Computed values

According to r²SCAN on HSE06 geometries, the Si–Si complex (SiN–SiN) in β-Si$_3$N$_4$ (charge -1, spin 1/2, on the N site with 3 Si at a mean 1.73 Å and the N site with 3 Si at a mean 1.73 Å, about C1 symmetry, nucleus: N with 3 Si at 1.69 to 1.77 Å, 1.77 Å from the atom with the most spin) (remark: this charge is never the stable one; in a test radical the isotropic part was over 25% off the all-electron value) has an isotropic ¹⁴N hfcc of 42.1 MHz and a dipolar hyperfine coupling T of ¹⁴N (A∥ = A$_{iso}$ + 2T) of 5.55 MHz.
According to r²SCAN+rVV10, a neutral Ga atom on Si's site in clean Si(001)-2×1, calculated in a cell of four dimers (1.18 nm² cell) (remark: this method missed its lab check; includes a rearrangement of the surface; may include the trapping of the dopant's carrier) has a second-layer (first subsurface layer) segregation energy, referenced to the ninth layer, negative if favourable of -0.54 eV.
At the PBEsol ΔSCF on HSE06 geometries level, a Si atom (bonded to 4 N at 1.71 to 1.76 Å; 3.2 Å from the defect's centre; 4.7 Å into the amorphous Si3N4 from the interface) at an N vacancy (charge +1; 3.6 Å into the amorphous Si3N4 from the interface) in a stack of Si$_3$N$_4$/Si(111) stack (remark: atoms' shifts narrowly missed their lab check; one small model of the interface; atoms move off their sites; the frozen core made Si's shifts 12% too large in test molecules) shows a XPS binding-energy shift of Si 2p from the same atom's defect-free value of 0.53 eV, an initial-state Si 2p binding energy shift relative to the same atom in the defect-free structure of 0.44 eV and a final-state relaxation contribution to the Si 2p BE shift vs. the same atom with no defect of 0.09 eV.
At the r²SCAN level, the recoil ejection of ZnF from the surface of wz-ZnO(10$\bar{1}$0) surface, modified from bare by replacing O with 2 F (0.7 nm⁻²) (collective outward-normal kick to ZnF including bridging ligands, 2 Zn-O, 1 Zn-F and 1 F-Zn surface bonds, Zn 1.36 Å below the highest atom, 1.34 nm² cell, 0 K) (remark: not checked against measurements) shows a single-point removal energy of neutral ZnF with no geometry optimization of 6.26 eV.
According to GGA-PBEsol, the band of the wag of CH2 bonded to C and Ru (the higher in wavenumber of 2 such; one mode per cell) at the reacting site after the step Ru(dmbd)(CO)3 → Ru(dmbd)(CO)2* + CO* (dmbd = 2,3-dimethylbutadiene) on bare Mo(110) (1.1 nm² cell) (remark: not checked against measurements; the product may have lower forms) has a surface-normal component of the infrared intensity per cell of 0.2 km/mol.
According to RPBE, Ru diffusion along the coincident-site Rh(111)/TaN(0001) heterointerface (Ta-terminated, WC-type TaN) (domain-matched at 16:13 surface unit cells, 13.9° twist, TaN carrying strains of 1.5% and 1.5%) (remark: the same calculation in r2SCAN missed its lab check; an idealized interface) has an excess energy of Ru on a substitutional site over the most favorable Ru configuration there of 0.00 eV and an energy of the Ru_Rh–V_Rh pair relative to the most stable Ru state there of 1.28 eV.
At the HSE level, a Hf atom (bonded to 8 O at 2.00 to 2.60 Å; 3.4 Å from the defect's centre; 3.0 Å into the amorphous HfO2 from the interface) at an O vacancy with added N (charge +5; 0.3 Å into the amorphous HfO2 from the interface) in a stack of amorphous InGa$_3$Zn$_2$O$_8$ capped with amorphous HfO$_2$ (remark: one small model of the interface; includes a wider rearrangement of the stack; atoms move off their sites) shows a net charge on Hf from ground-state IAO population analysis of 1.55 e.
According to r²SCAN, an O vacancy in amorphous Ga-Sn oxide (Ga:Sn = 1:1) (Fermi level at the conduction band minimum, against ½O2) (remark: a learned potential made the glass; not checked against measurements; some of its traps are shallow in r2SCAN, and may ionise in a larger cell; at some sites another trap is over 1 eV lower) has a site-to-site standard deviation of the formation energy in charge state 0 of 0.57 eV.
At the r²SCAN level, a Ga atom (bonded to 4 O; 2.66 Å from the defect) at interstitial H (charge -1; as H on metal; nearest metals Ga at 1.7 Å, Ga at 1.9 Å, Ga at 2.7 Å, Ga at 3.3 Å and Ga at 3.4 Å) in non-crystalline Ga-Zn oxide of metal composition Ga:Zn = 5:1 (remark: such values missed their lab check; a learned potential made the glass; usually not the lowest form at this charge) shows a ⁷¹Ga NMR quadrupolar coupling parameter C_Q of 17.4 MHz and an EFG asymmetry parameter η of 0.52.
According to LAK on r²SCAN geometries, an H atom (of a hydroxyl; nearest O at 1.002 and 1.54 Å; its O has Ga at 1.94 Å (which has 6 O), In at 2.09 Å (4 O)) at interstitial H (charge -1; as a hydroxyl; nearest metals Ga at 2.3 Å, In at 2.6 Å, In at 2.7 Å, Ga at 2.7 Å and Ga at 2.7 Å) in amorphous In-Ga oxide (In:Ga = 1:1) (remark: such values missed their lab check, which had only other elements; a learned potential made the glass; metals trap two of the electrons, and in HSE06 such forms are almost never as stable as charge +1; includes a lasting rearrangement of the glass) has a ²H quadrupole coupling constant C_Q of 0.178 MHz and an EFG asymmetry parameter η of 0.17.
At the DD-PBE0 on HSE06 geometries level, the P–P complex (PIn–PIn) in InP (charge -1, spin 1/2, about C1 symmetry, nucleus: P with 2 P at 2.23 to 2.24 Å, part of the defect and with the most spin) (remark: this charge is never the stable one) shows a N↑ − N↓ in the atom's Voronoi cell of 0.368 electrons.
According to r²SCAN molecular dynamics, the recoil ejection of Al from the surface of clean Al(111) + 1.2 O/nm² (Al kicked along the outward surface normal with 5.224 eV, bonded by 9 Al-Al and 1 Al-O bonds, 0.76 Å beneath the topmost atom, 0.83 nm² supercell, T = 0 K, single trajectory) has a force on Al at 75.3 fs (positive back toward the surface) of 1.18 eV/Å, a force on Al at 93.3 fs (positive back toward the surface) of 0.82 eV/Å, a force on Al at 120.3 fs (positive back toward the surface) of 0.38 eV/Å and a force on Al at 150.3 fs (positive back toward the surface) of 0.24 eV/Å.